According to HISS, a Si dangling bond (backed by three Si, a centre of the Pb family) with added NH2 near the interface of Si$_{4}$O$_{5}$N$_{2}$ on Si(001) (0.9 Å into the Si from interface 1) (remark: one site in one model; the site was built around H, so may be tight; a lower structure may be missing; not checked against measurements) has a ΔE of passivation with N$_{2}$ and H$_{2}$ molecular references at E$_{F}$ = E$_{midgap}$(Si), negative = exothermic of -1.09 eV and an energy change on passivation by NH$_{3}$, giving off 1/2 H$_{2}$, with the Fermi level at the centre of the silicon band gap (negative if energy is released) of 0.13 eV.